{"compound": "Ti2ReHg", "space_group": "P4/mmm, no. 123", "method": "r²SCAN", "magnitude of the Re quadrupole coupling constant [MHz]": 1193, "highest-frequency Re NQR line [MHz]": 358}
{"compound": "Ba2AuZn4Ge3", "space_group": "P-4m2, no. 115", "method": "r²SCAN", "V_zz at the Ba nucleus [×10²¹ V/m²]": -2.53, "barium electric field gradient (EFG) asymmetry parameter": 0.95, "magnitude of the Ba quadrupole coupling constant [MHz]": 14.5, "highest-frequency Ba NQR line [MHz]": 8.24}
{"compound": "SrCu8As4", "space_group": "I4/m", "method": "r²SCAN", "enthalpy of formation [eV per atom]": -0.24}
{"compound": "BaAu2Si", "space_group": "I-42d, no. 122", "method": "r²SCAN", "electronic density of states at the Fermi level N(E_F) [per eV per atom]": 0.083}
{"compound": "Cs2TlSc3F12", "space_group": "R-3m, no. 166", "method": "r2SCAN shifted to the HSE06 gap", "refractive index in the long-wavelength limit": 1.53, "high-frequency dielectric constant": 2.33, "real refractive index (589 nm)": 1.54, "birefringence Δn at long wavelengths": 0.048, "589 nm birefringence": 0.051, "Abbe value": 58}
{"compound": "calcium ethanedioate", "space_group": "Pmna, no. 53", "method": "r²SCAN", "E(VB) − E(VB−1) [eV]": 0.00}
{"compound": "CsPuMo2O8", "space_group": "P-3m1, no. 164", "method": "HSE06", "calculated bandgap energy [eV]": 2.52}
{"compound": "CrS2IO8", "space_group": "C2/m, no. 12", "method": "HSE06", "calculated smallest direct band-gap energy E_g,dir [eV]": 2.96, "calculated band-gap energy (incl. SOC) [eV]": 2.80}